Calculated properties

With r2SCAN shifted to the HSE06 gap, we obtain for LaAl(BO3)2 (space group R-3) a refractive index at long wavelengths of 1.74, an electronic permittivity of 3.02, a refractive index at 589 nm of 1.75, a birefringence at long wavelengths of 0.052, a birefringence at 589 nm of 0.053 and a Abbe number of 70.
Calculations on Cs3RbNa2Bi2 (space group P3m1, no. 156) with r2SCAN+rVV10 shifted to the HSE06 gap yield a computed onset above band gap of 0.29 eV, an onset of direct absorption at 10 per μm of 1.69 eV, a direct absorption at 589 nm of 35 per μm and an efficiency of an ideal solar cell 0.5 μm thick by direct absorption of 13.4 %.
Calculations on LaMnO4 (space group I4_1/amd, no. 141) with r2SCAN+U yield a largest spin moment within a sphere of 1.53 μB.
Calculations on BaAmVO4 (space group I4mm, no. 107) with r2SCAN+U yield a computed whole band gap of the insulating spin of 3.19 eV.